Crystal & Symmetry & System & Method & Remark & Result \\
\hline
iron-doped AlN, rocksalt phase, doping level 16.7% of cation sites & - & relaxed lattice parameters and positions (zero stress), one Al40Fe8N48 SQS, no configurational averaging & r2SCAN+rVV10 & not checked against measurements; an electronic state is unsure & lattice constant a 4.073 Å \\
cation-codoped polar orthorhombic Hf0.5Zr0.5O2 containing La (12.5% of cation sites) and Mo (6.25% of cation sites) & - & relaxed lattice parameters and positions (zero stress), one Hf13Zr13La4Mo2O64 SQS, no configurational averaging & DFT-HSE06 & not checked against measurements; the polar phase is strongly distorted & lattice constant a 5.402 Å; lattice constant b 5.129 Å; lattice constant c 5.156 Å \\
sphalerite-type AlN with Ga and Gd occupying 8.33% and 8.33% of the cation sublattice, respectively & - & relaxed lattice parameters and positions (zero stress), one Al40Ga4Gd4N48 SQS, no configurational averaging & DFT-PBEsol & not checked against measurements & lattice constant a 4.462 Å \\
wz-GaN:Zn,W with 37.5% Zn and 12.5% W as percentages of all cation sites & - & relaxed lattice parameters and positions (zero stress), one Ga24Zn18W6N48 SQS, no configurational averaging & DFT-PBEsol & not checked against measurements & lattice constant a 3.244 Å; lattice constant c 5.239 Å \\
rutile TiO2 with 2 Sc for Ti and 1 O vacancy in 8 formula units & - & lowest arrangement found, (110) film clamped to the lattice of IrO2, space group Imm2, the ideal rutile cell's axes a ≤ b & r2SCAN+rVV10 & not checked against measurements; for one orientation of the dopants; the film keeps a shear from its dopants' order & lattice constant a 4.547 Å; lattice constant b 4.547 Å; lattice constant c 3.163 Å \\
Ga1 S1 & #194 & structure type: β-GaS & optB88-vdW & - & lattice constant a 3.631 Å; lattice constant c 15.621 Å \\
perovskite CaTiO3 doped with La and K on the Ca site (1 and 1 per 8 formula units, respectively) & - & lowest arrangement found, stress-free, space group R3, pseudocubic axes a ≤ b ≤ c & DFT-PBEsol & not checked against measurements & lattice constant a 3.839 Å; lattice constant b 3.839 Å; lattice constant c 3.839 Å; volume per formula unit 56.58 Å³ \\
layered hexagonal phase of AlN containing zinc at 16.7% and zirconium at 16.7% of the cation sites, constrained to stay flat & - & epitaxially strained to the (0001) plane of the wurtzite phase at 0% biaxial strain, single Al32Zn8Zr8N48 SQS & r2SCAN+rVV10 & not checked against measurements & lattice constant a 3.221 Å; lattice constant c 4.643 Å \\
Al0.75Sc0.25N in the flat-layer P6_3/mmc-type hexagonal structure (planarity imposed), cation sites 6.25% occupied by Zr and 2.08% vacant for charge neutrality & - & epitaxially strained to the (0001) plane of the wurtzite phase at +2% biaxial strain, single Al32Sc12Zr3N48 SQS & DFT (LDA) & not checked against measurements & lattice constant a 3.325 Å; lattice constant c 4.344 Å \\
cation-codoped polar orthorhombic Hf0.5Zr0.5O2 containing Si (3.12% of cation sites) and Ce (3.12% of cation sites) & - & relaxed lattice parameters and positions (zero stress), one Hf15Zr15SiCeO64 SQS, no configurational averaging & DFT (LDA) & not checked against measurements & lattice constant a 5.198 Å; lattice constant b 4.994 Å; lattice constant c 5.024 Å \\
Y/W co-substituted rutile TiO2 (2 Y and 1 W per 16 f.u., each replacing one Ti) & - & energetically most favorable arrangement found, stress-free (P1), referred to the ideal rutile cell with a ≤ b & r2SCAN+rVV10 & not checked against measurements; the rutile cell can't hold a distortion that may lower it & lattice constant a 4.627 Å; lattice constant b 4.654 Å; lattice constant c 3.041 Å; volume per formula unit 32.74 Å³; largest deviation of a cell angle from 90° 0.9 degrees \\
(Nd, Al) co-substituted perovskite CaTiO3 (1 Nd on Ca sites and 1 Al on Ti sites per 8 formula units) & - & stress-free P1 structure, one SQS configuration, axes of the pseudocubic cell with a ≤ b ≤ c & r2SCAN+rVV10 & not checked against measurements & lattice constant a 3.801 Å; lattice constant b 3.803 Å; lattice constant c 3.811 Å; volume per formula unit 55.07 Å³ \\
Be & P63/mmc & - & RPBE & - & lattice constant a 2.283 Å; lattice constant c 3.594 Å \\
layered hexagonal phase of AlN containing zinc at 25% and molybdenum at 8.33% of the cation sites, constrained to stay flat & - & relaxed lattice parameters and positions (zero stress), one Al32Zn12Mo4N48 SQS, no configurational averaging & r2SCAN+rVV10 & not checked against measurements; an electronic state is unsure & lattice constant a 3.334 Å; lattice constant c 4.316 Å \\
Zr-substituted Zn0.67Mg0.33O in the zinc blende structure, 4.17% of cation sites, charge-balanced by empty cation sites (4.17% of cation sites) & - & relaxed lattice parameters and positions (zero stress), one Zn28Mg16Zr2O48 SQS, no configurational averaging & DFT-PBEsol & not checked against measurements & lattice constant a 4.554 Å \\
Cd-doped layered hexagonal ZnS (41.7% of cation sites, layers held flat) & - & relaxed lattice parameters and positions (zero stress), one Zn28Cd20S48 SQS, no configurational averaging & DFT-r2SCAN & not checked against measurements & lattice constant a 4.128 Å; lattice constant c 5.877 Å \\
cation-codoped polar orthorhombic ZrO2 containing Mg (6.25% of cation sites) and W (6.25% of cation sites) & - & relaxed lattice parameters and positions (zero stress), one Zr28Mg2W2O64 SQS, no configurational averaging & r2SCAN+rVV10 & not checked against measurements & lattice constant a 5.260 Å; lattice constant b 5.035 Å; lattice constant c 5.068 Å \\
polar Pca2₁ phase of HfO2 with 6.25 cat.% Ho and compensating vacancies on 1.56% of O sites & - & relaxed lattice parameters and positions (zero stress), one Hf30Ho2O63 SQS, no configurational averaging & DFT-PBEsol & not checked against measurements & lattice constant a 5.242 Å; lattice constant b 5.033 Å; lattice constant c 5.070 Å \\
layered hexagonal phase of AlN containing beryllium at 8.33% and tin at 8.33% of the cation sites, constrained to stay flat & - & relaxed lattice parameters and positions (zero stress), one Al40Be4Sn4N48 SQS, no configurational averaging & r2SCAN+rVV10 & not checked against measurements & lattice constant a 3.284 Å; lattice constant c 4.277 Å \\